| formula | space group | system | theory | remark | result |
|---|---|---|---|---|---|
| AlN(10-10), with one NH2 on each top Al and one H on each top N, after adsorbing 8.6 HCl per nm² | - | cell area 0.93 nm² | rev-vdW-DF2//r2SCAN+rVV10 | - | E_vac(modified) − E_vac(unmodified), each relative to the potential deep in the slab 1.80 eV |
| amorphous In-Ga-Zn-O (In:Ga:Zn = 1:1:2) | - | Zn atom (bonded to 4 O; 3.41 Å from the defect) at interstitial H (charge -1; as H on metal; nearest metals Zn at 1.7 Å, Zn at 1.7 Å, Zn at 2.7 Å, In at 2.9 Å and Zn at 3.0 Å) | HSE06 on r2SCAN geometries | such values missed their lab check; a learned potential made the glass; usually not the lowest form at this charge | nuclear quadrupole coupling constant C_Q of ⁶⁷Zn 27.1 MHz |
| gaseous Cr(CO)5 | - | - | PBE0-D3(BJ) | - | permanent electric dipole moment 2.30 D; energy of the highest occupied molecular orbital -7.08 eV; calculated ΔE_HOMO-LUMO 3.70 eV; zero-point correction 112.5 kJ mol⁻¹; S° at T = 298 K 430 J/(mol K); harmonic wavenumber of the strongest infrared band 2081 cm⁻¹ |
| perovskite CaTiO3 with 1 Si for Ti in 8 formula units | - | stress-free, space group P-1, pseudocubic axes a ≤ b ≤ c | PBEsol on r2SCAN+rVV10 geometries | not checked against measurements | average silicon Born charge along a 5.12 e; bb component of the Born effective charge tensor averaged over Si sites 5.03 e; Born effective charge along c averaged over all Si ions 5.16 e; average oxygen Born charge along a -3.02 e; bb component of the Born effective charge tensor averaged over O sites -3.02 e; Born effective charge along c averaged over all O ions -3.02 e |
| gas-phase dissociative ionization e⁻ + BH(OMe)2 → BH(OMe) + OCH3⁺ (rearranged) + 2 e⁻ | - | - | r2SCAN-D4//ωB97X-D3(BJ) | not checked against measurements | thermodynamic threshold energy at 0 K 12.91 eV |
| non-polar orthorhombic (Pbcn) Hf0.5Zr0.5O2 with Sc on 6.25% of the cation sites, compensating vacancies on 1.56% of the O sites and uncompensated vacancies on 1.56% of the O sites | - | fully relaxed Hf15Zr15Sc2O62 supercell, one special quasi-random structure | r2SCAN meta-GGA | not checked against measurements; an electronic state is unsure | pseudocubic lattice parameter, shortest axis 4.961 Å; intermediate-length cell edge in the pseudocubic setting 5.227 Å; longest cell edge in the pseudocubic setting 5.706 Å |
| calcium-doped ZrO2, antipolar orthorhombic phase (Pbca), 3.12% of cation sites doped, 1.56% of oxygen sites vacant as compensation | - | film constrained in plane to the (111) net of the polar phase, biaxially strained by +2%, own lowest-energy orientation, alloy modeled by one Zr31CaO63 SQS | r2SCAN+rVV10 | not checked against measurements | calculated energy band gap (counting any defect levels) 4.08 eV |
| Ru (ruthenium) | P6_3/mmc | migration of a substitutional Nb impurity atom into a neighboring V_Ru, jump vector (0.33, 0.67, 0.5) in fractional coordinates, jump length 2.64 Å | LAK + a wind-force scattering model | the same calculation in r2SCAN missed its lab check; its sign is often wrong in transition metals | electromigration wind-force coefficient K, Z*_wind × ρ, with j parallel to the jump vector (negative = force in the direction of electron flow) 130 uOhm cm |
| corundum-type gallium(III) oxide | - | C-for-O substitution, charge state +4, off-site C (interstitial–vacancy-like), free-carrier scattering neglected, defect concentration 1×10²⁰ cm⁻³, directionally averaged | r2SCAN + T-matrix and Boltzmann transport | this method missed its lab check on dopants that give free carriers; the defect's scattering is probably a little low | phononic thermal conductivity kph at 200 K 13.9 W/(m K); phononic thermal conductivity kph at 400 K 8.04 W/(m K); phononic thermal conductivity kph at 600 K 5.87 W/(m K) |
| bixbyite indium(III) oxide | - | Y-for-In substitution, lowest-energy configuration for each charge state | HSEsol | not checked against measurements | relaxation volume for q = +1, EF at the VBM 5.9 Å3; trace of the relaxation volume tensor for q = +1, EF at the CBM 11.5 Å3 |
| Al on Ta's site in a stack of monoclinic HfO2(001) between TaC(001) electrodes | - | in the electrode's outer plane at interface 1, at a site bonded to 5 C + 1 O, 7.5×10¹³ per cm² | HSE06 hybrid DFT | one site in one model; includes another atom's leaving its site; a hybrid's energy for a metal is a doubtful reference; not checked against measurements | formation energy at the electrode's Fermi level (against fcc Al and bcc Ta) 1.88 eV |
| organosilicate glass (SiCOH) with two methyl groups to three Si (modelled as Si27C18O45H54) | - | one H2 molecule | transition-state theory on rev-vdW-DF2 on r2SCAN+rVV10 geometries | not checked against measurements; the glass is a bond-switching model; uncertain by an order of magnitude or more; a real film may be far more permeable; in some cells the top is approximate, as no saddle converged | log₁₀[P/(mol m⁻¹ s⁻¹ Pa⁻¹)] for the dilute gas at 25 °C, 5-cell median -14.8; log₁₀[P/(mol m⁻¹ s⁻¹ Pa⁻¹)] for the dilute gas at 200 °C, 5-cell median -13.9; log₁₀[P/(mol m⁻¹ s⁻¹ Pa⁻¹)] for the dilute gas at 400 °C, 5-cell median -13.4 |
| 3C-silicon carbide | F-43m | C antisite on the Si site, lowest-energy configuration for each charge state | r2SCAN meta-GGA | not checked against measurements | relaxation volume in charge state 0 -9.7 Å3; slope of the defect formation energy versus biaxial strain in the (001) plane (tensile positive) for charge state 0 185 meV/%; formation energy change per unit tensile strain under [110] uniaxial stress, defect charge 0 98 meV/% |
| unimolecular decomposition of the free YOCl cation to O + YCl⁺ | - | - | ωB97M-V//ωB97X-D3(BJ) | not checked against measurements | ΔE_diss(0 K) 4.29 eV |
| free-standing (-111) slab of monoclinic (P21/c) Hf0.5Zr0.5O2 with 6 cation layers | - | Hf and Zr in alternate planes, bare, doped with 2 N for O and 1 O vacancy per 44 Å² cell, dopants in the middle layers | LDA on r2SCAN+rVV10 geometries | not checked against measurements | energy to dissolve nitrogen, consuming NH3 and producing H2O 3.198 eV per N; absolute value of the change in the vacuum potential jump on dopant incorporation 0.25 eV |
| polar o-HfO2 co-doped on the cation sublattice with La (6.25%) and Mo (3.12%) | - | fully relaxed Hf29La2MoO64 supercell, one special quasi-random structure | GGA-PBEsol | - | mean strain-clamped static permittivity, electronic plus ionic 25.2; static dielectric tensor component ε11 at fixed strain, with 1 along the long axis a 21.9; κ along b (static, fixed strain) 28.3; static dielectric constant along the polar c axis at fixed strain 25.6 |
| β-Si3N4(0001) with NH2 and NH coverages of 6.0 and 6.0 nm⁻² | - | band of the antisymmetric N-H stretch of hydrogen-bonded NH2 bonded to two Si (one mode per cell) at the reacting site after the step N-MoCl4* + NH3 → N-MoCl3(NH2)* + HCl (earlier: MoCl5 binds at N-H and loses Cl as HCl; one surface proton had also moved), simulation cell of 1.5 nm² | rev-vdW-DF2 | the product may have lower forms | mean length of the bonds involved in the stretch 1.062 Å |
| amorphous Ga-Zn-O with Ga:Zn = 1:5 | - | Zn atom (neighbours O at 1.92, 1.98, 2.01, 2.22 and 2.41 Å; nearest metal Ga at 2.93 Å; 2.65 Å from the defect) at interstitial H (charge 0; as H on metal; nearest metals Zn at 1.8 Å, Zn at 1.8 Å, Zn at 2.7 Å, Zn at 2.9 Å and Zn at 2.9 Å) | LAK on r2SCAN geometries | a learned potential made the glass; the isotropic part lacks core polarization; this form is never the stable one in HSE06 | A_iso(⁶⁷Zn) -9.1 MHz; principal ⁶⁷Zn hyperfine coupling constant of smallest magnitude -8.9 MHz; intermediate-magnitude principal value of the ⁶⁷Zn hyperfine tensor -9.2 MHz; largest-magnitude principal component of the zinc-67 hyperfine interaction -9.3 MHz |
| a-InGaZnO4 obtained at a quenching rate of 270 K ps⁻¹ | - | O atom (bonded to 2 In and 2 Zn; 3.86 Å from the defect) at interstitial H (charge -1; as a hydroxyl; nearest metals Ga at 2.5 Å, In at 2.7 Å, Zn at 3.0 Å, In at 3.4 Å and In at 3.5 Å) | HSE06 on r2SCAN geometries | such values missed their lab check; a learned potential made the glass; it may ionize in a larger cell; metals trap two of the electrons, and in HSE06 such forms are almost never as stable as charge +1 | ¹⁷O QCC (C_Q) -1.14 MHz |
| an O vacancy near the interface of HfO2/SiO2 on Si(001) | - | 3.5 Å into the amorphous HfO2 from interface 2, the first interface of SiO2 with HfO2, at a site bonded to 3 Hf | HSE06 hybrid DFT | one site in one model; shallow levels aren't counted; the defect moves or rebonds away from this site; a lower structure may be missing | stable defect charge state q from VBM to CBM of Si 2 e |
| N_Al defect 5.5 Å beneath the Al-terminated (110) surface of γ-TiAl | - | indices with respect to the four-atom unit cell, N leaves the site during geometry optimization | RPBE on rescaled rev-vdW-DF2 geometries | the same calculation in rev-vdW-DF2 missed its lab check on pure metals | ΔE_sub (N from NH3(g) − 3/2 H2(g), Al to Al(s)) 1.19 eV |
| gaseous C2F3Br⁺ | - | doublet, cation of: bromotrifluoroethylene | ωB97X-D3(BJ) | - | r_min(C–F bond) 1.267 Å; greatest internuclear distance among the carbon–fluorine bonds 1.288 Å; C–C separation 1.411 Å; bond distance d(C–Br) 1.792 Å |
| breaking of the Si-N bond of the SiN_x model cluster SiF3-NHSiH3 by the H3PO4/H3O⁺ pair in water | - | with 3 extra water molecules treated explicitly, 1 mol L⁻¹ preassembled etchant, via an associative pathway | ωB97M-V/C-PCM//B3LYP-D4 | this method missed its lab check; the change with temperature is unreliable; ωB97M-V's Si-N barriers are far below those from measured etch rates | log10 of the pseudo-first-order Eyring rate constant per bond in s⁻¹ at 80 °C and 1 mol/L preassociated etchant 4.0; log10 of the pseudo-first-order Eyring rate constant per bond in s⁻¹ at 160 °C and 1 mol/L preassociated etchant 3.7 |
| HCN adsorbed on the Hf/N-terminated HfN(100) surface | - | - | r2SCAN+rVV10//rev-vdW-DF2 | the same calculation in rev-vdW-DF2 missed its lab check; the program warned about an electronic state | E_ads (negative if bound) -2.22 eV; formation energy (gas-phase references: CH4, NH3, H2) 1.37 eV |
| gas-phase dissociation AlHMeCl → AlMeCl + H | - | - | r2SCAN-D4//ωB97X-D3(BJ) | not checked against measurements | energy required to break the bond at T = 0 K 3.40 eV |
| amorphous In-Ga-O with In:Ga = 1:1 | - | O atom (bonded to 1 In and 2 Ga at 1.82 to 2.26 Å), defect-free, melt-quenched sample 3 | r2SCAN meta-GGA | such values missed their lab check; a learned potential made the glass | ¹⁷O QCC (C_Q) 6.41 MHz; asymmetry ηQ of the quadrupole coupling tensor 0.21 |
| amorphous In-Ga-Zn-O (In:Ga:Zn = 10:1:1) | - | Ga atom (bonded to 4 O; to 5 O without the defect; 2.26 Å from the defect) at an O vacancy (charge +2; the missing O was bonded to 2 In and 1 Ga; nearest metals In at 2.0 Å, In at 2.2 Å, Ga at 2.3 Å, In at 3.6 Å and Zn at 3.8 Å) | r2SCAN meta-GGA | not checked against measurements; a learned potential made the glass; includes a lasting rearrangement of the glass; without the cell's charged background, about 0.2 eV higher per unit of positive charge; with the core hole its sign may differ | Ga 1s BE shift (initial state only) vs. mean Ga BE of the defect-free film 0.07 eV; initial-state Ga 1s core-level binding energy shift relative to the same atom in the defect-free structure 0.20 eV |
| zincblende gallium arsenide | - | H at an interstitial site, minimum-energy geometry along the jump path | r2SCAN meta-GGA | this method missed its lab check | relaxation volume for q = +1, EF at the VBM 13.1 Å3; trace of the relaxation volume tensor for q = +1, EF at the CBM 30.8 Å3 |
| a-Al2O3 (7.2 OH/nm²) | - | reaction O-[C4H12NSi]* + MoF6 → O-MoF5* + [C4H12NSi]F at a full inhibitor layer of bis(dimethylamino)dimethylsilane (bound by SiMe2(NMe2)2 + H* → SiC4H12N* + C2H7N; 1.8 per nm²), 1.11 nm² surface unit cell, gas-phase pressure of 10 Pa | transition-state theory on r2SCAN+rVV10 | not checked against measurements; an unconfirmed saddle; one patch of a glass that a learned potential made; the slab has a lower form; with estimated vibrations | log10 of the site-normalized net reaction rate in s⁻¹ at 250 °C, with competing channels neglected 1.4; log10 of the site-normalized net reaction rate in s⁻¹ at 400 °C, with competing channels neglected 1.0; log10 of the site-normalized net reaction rate in s⁻¹ at 550 °C, with competing channels neglected 0.7 |
| Si2CN4 (silicon carbodiimide nitride) | Aea2 | As-for-C substitution | r2SCAN meta-GGA | this charge state isn't settled | Bader charge of the As atom in charge state -3 1.35 e |
| an isolated pair of neutral N and Co atoms | - | lowest electronic state found, head-on collision, by centre-of-mass energy | scalar-relativistic ωB97M-V | not checked against measurements | minimum internuclear distance at a collision energy of 1000 eV 0.3601 Å; minimum internuclear distance at a collision energy of 3000 eV 0.2235 Å |
| low-density amorphous form of SiO2 | - | reaction Si-O + H2O → Si-OH + H-O of one molecule with one Si-O bond, one bond chosen as representative, 1.61 Å long, coordination 4 O at the attacked Si and 2 Si at the leaving O, angle at that O 146° | rev-vdW-DF2 on r2SCAN+rVV10 geometries | the same calculation in r2SCAN+rVV10 missed its lab check on reaction energies; the glass is a bond-switching model | energy of the product minus that of the free molecule plus the empty glass 0.27 eV |